HISS+SOC predicts that tetragonal AuMgY2 in P4/mmm has a calculated band gap of 0.00 eV.

HSEsol predicts that orthorhombic NbSbZr in Pnma has a calculated band gap of 0.00 eV.